Au (Fm-3m), at 2 GPa by PBEsol => a 4.066 Å, ρ 19.47 g/cc, mean nearest-neighbor separation 2.875 Å, shortest Au–neighbor distance in the first coordination shell 2.875 Å, first-shell Au bond distance (max.) 2.875 Å, ΔV/V -1.105 % [experimental value: Au (Fm-3m) at ambient pressure: density = 19.3 g/cm³ (pure); Au (fcc, Fm-3m) at ambient pressure: a = 4.08 Å]
WTiN (P3m1), -3% [0001] uniaxial strain by revPBE => density of electronic states g(E) within roughly 0.2 eV on either side of the Fermi level 0.383 states/eV per atom, average electron speed at the Fermi level 5.344 10⁵ m/s
WMoS4, sheet by r2SCAN (remark: doubtful: it includes the strain energy of another functional's geometry) => heat of formation -0.78 eV per atom
Mo2ZrHfN4 (P-6m2), +2% (0001) biaxial strain, out-of-plane dimension fixed by PBE (remark: doubtful: the average over energy may be far from the value at the Fermi level itself, and can even change the other way) => density of electronic states g(E) within roughly 0.4 eV on either side of the Fermi level 0.316 states/eV per atom
AlB3N4 (Pmm2), under an applied pressure of 1 GPa by GLLB-SC => theoretical Eg^dir 5.114 eV
9R Li (R-3m), uniaxial [0001] strain of +2%, laterally clamped by MEAM (force field) => min. optical phonon freq. at Γ (imag. as negative) 98.89 cm⁻¹
wurtzite AlN (P63mc), at 9 GPa by PBE+D3(BJ) => theoretical Eg^dir 4.507 eV [experimental value: AlN (2H, P63mc) at ambient pressure: band gap = 6.2 eV (direct)]
Ga2PAs (Pmn2_1), -1% biaxial strain parallel to (001) by HSE06@PBE => theoretical Eg^dir 1.958 eV [experimental value: GaP0.5As0.5 (alloy, F-43m): smallest direct gap = 2.04 eV (polycrystal, 1e+17 carriers per cm³, 300 K, electroreflectance)]
Al2GaAuSb4 (Cm) by r2SCAN => ρ 5.726 g/cc, mean nearest-neighbor separation 2.653 Å, a 14.64 Å, lattice parameter b 4.323 Å, lattice constant c 7.531 Å, β (conventional cell) 100.6 °
Sn4AuGd2 (P-4m2) by PBE => density of electronic states g(E) within roughly 0.2 eV on either side of the Fermi level 0.513 states/eV per atom, spin polarization near EF -20.20 %, maximum atom-resolved spin moment 6.963 μ_B
Mo4S3Se3Te2 (P3m1) by LDA => theoretical energy band gap 0.21 eV
wurtzite ZnS, uniaxial [11-20] strain of -3.6%, laterally clamped by Stillinger-Weber (force field) => strain energy Es 12.89 meV atom⁻¹, uniaxial normal stress (compression negative) -7.127 GPa
TiBaTe3 (P6_3/mmc), +2% (0001) biaxial strain, out-of-plane dimension fixed by PBEsol => theoretical energy band gap 0.00 eV
BiLuNaI (P4/mmm) by PBE+D3(BJ) => heat of formation -1.00 eV per atom
Al2NiRh (P4/mmm), -1.2% biaxial strain parallel to (001) by PBEsol (remark: without LO-TO splitting) => highest Γ-point phonon frequency 396 cm⁻¹
MgCd3Zn2O6 (Cm) by PBEsol0 => theoretical energy band gap 2.34 eV